Calculated properties

## orthorhombic Gd2SnS5 (Pbam, orthorhombic), Ca at the Gd position, 1 in 8
r2SCAN results
remark: doubtful
net spin moment of the cell: 48.33 μB
largest spin moment on one atom: 7.005 μB

## Rb5Co2O4 (P-1), Fe substituting for Co (3-fold site), 1 in 8
r2SCAN+rVV10 results
net spin moment of the cell: 21 μB
largest spin moment on one atom: 3.170 μB